Compound  Space group  Theory  Result
ScBa₂HO₃  I4mm  r2SCAN  mean phonon frequency (Ba) 103 cm-1; mean phonon frequency (Sc) 299 cm-1; mean phonon frequency (O) 338 cm-1; mean phonon frequency (H) 731 cm-1
SnSc₃B  Pm3̄m  r2SCAN  mean phonon frequency (Sc) 203 cm-1; mean phonon frequency (Sn) 100 cm-1; mean phonon frequency (B) 520 cm-1
ZnBa₂As₂  Ibam  r²SCAN+rVV10  mean phonon frequency (Ba) 82 cm-1; mean phonon frequency (Zn) 140 cm-1; mean phonon frequency (As) 128 cm-1
CuSn2As3  Cc  r²SCAN+rVV10  mean phonon frequency 152 cm-1; Debye temperature of the mean phonon frequency 292 K; widest phonon gap 0 cm-1; zero point energy 28.3 meV/atom; isochoric specific heat at 298 K 0.270 J/(g K)
In₂Mg₅  Ibam  r2SCAN  mean phonon frequency (Mg) 177 cm-1; mean phonon frequency (In) 91 cm-1
PBr₅  Pbcm  r²SCAN+rVV10  mean phonon frequency (P) 396 cm-1; mean phonon frequency (Br) 103 cm-1
MoWSr₂O₆  P2₁/c  r²SCAN+U  mean phonon frequency (Sr) 129 cm-1; mean phonon frequency (W) 192 cm-1; mean phonon frequency (Mo) 241 cm-1; mean phonon frequency (O) 410 cm-1
Bi₂Hg  P3̄m1  r²SCAN+rVV10  mean phonon frequency (Hg) 48 cm-1; mean phonon frequency (Bi) 68 cm-1
tetragonal FeMnAs  P4/nmm  r2SCAN  mean phonon frequency (Mn) 156 cm-1; mean phonon frequency (Fe) 187 cm-1; mean phonon frequency (As) 177 cm-1
Sc₂Ba₃O₆  I4/mmm  r2SCAN  mean phonon frequency (Ba) 105 cm-1; mean phonon frequency (Sc) 304 cm-1; mean phonon frequency (O) 336 cm-1
Pd₄Ca₃Ge₄  Immm  r2SCAN  mean phonon frequency (Ca) 147 cm-1; mean phonon frequency (Pd) 116 cm-1; mean phonon frequency (Ge) 161 cm-1
BaNi₂As₂O₈  R3̄  r²SCAN+U  mean phonon frequency (Ba) 78 cm-1; mean phonon frequency (Ni) 230 cm-1; mean phonon frequency (As) 331 cm-1; mean phonon frequency (O) 462 cm-1
Al₈Cr₄Dy  I4/mmm  r2SCAN  mean phonon frequency (Dy) 99 cm-1; mean phonon frequency (Cr) 219 cm-1; mean phonon frequency (Al) 261 cm-1
AgCuCs₄As₂  C2/m  r²SCAN+rVV10  mean phonon frequency (Cs) 57 cm-1; mean phonon frequency (Cu) 120 cm-1; mean phonon frequency (Ag) 87 cm-1; mean phonon frequency (As) 127 cm-1
CdCl2-type CdBr2  R-3m  r²SCAN+rVV10  mean phonon frequency (Cd) 95 cm-1; mean phonon frequency (Br) 108 cm-1
Zn₂Sr₃P₄  C2/m  r2SCAN  mean phonon frequency 172 cm-1; Debye temperature of the mean phonon frequency 330 K; widest phonon gap 113 cm-1; zero point energy 32.0 meV/atom; isochoric specific heat at 298 K 0.406 J/(g K)